DFT results

compound  case  functional  remark  result
a-HfSiO<sub>4</sub>  reaction Hf-O + NH3 → Hf-NH2 + H-O of one molecule with one Hf-O bond, at one 2.11 Å bond picked as typical, with the attacked Hf bonded to 6 O, and the leaving O to 1 Si and 2 Hf at angles of 92° and 135° to the bond, with the molecule beside it, before it reacts  r2SCAN+rVV10  a learned potential made the glass  Bader charge on the attacked Hf atom 2.68 e; q<sub>Bader</sub>(leaving O) -1.49 e; Bader charge on the N atom of the molecule -1.28 e; Bader charge q(H) of the transferred atom 0.46 e
a-Hf<sub>2</sub>Si<sub>2</sub>O<sub>5</sub>N<sub>2</sub>  reaction Hf-O + HF → Hf-F + H-O of one molecule with one Hf-O bond, at one 2.23 Å bond picked as typical, with the attacked Hf bonded to 3 O and 2 N, and the leaving O to 1 Si and 2 Hf at angles of 117° and 129° to the bond, in the product  r2SCAN+rVV10  a learned potential made the glass; other bonds change too; the molecule falls apart with no barrier  Bader charge on the attacked Hf atom 2.43 e; q<sub>Bader</sub>(leaving O) -1.48 e; Bader charge on the F atom of the molecule -0.79 e; Bader charge q(H) of the transferred atom 0.65 e
a-HfO<sub>2</sub>  reaction Hf-O + H2O → Hf-OH + H-O of one molecule with one Hf-O bond, product, from one representative scissile bond (2.48 Å) with the attacked Hf centre bound to 7 O and the leaving-group O bound to 3 Hf at 96° and 138° to the scissile bond  r2SCAN+rVV10  a learned potential made the glass; other bonds change too; the search may have missed a lower form  Bader charge on the attacked Hf atom 2.62 e; q<sub>Bader</sub>(leaving O) -1.35 e; Bader charge on the O atom of the molecule -1.31 e; Bader charge q(H) of the transferred atom 0.63 e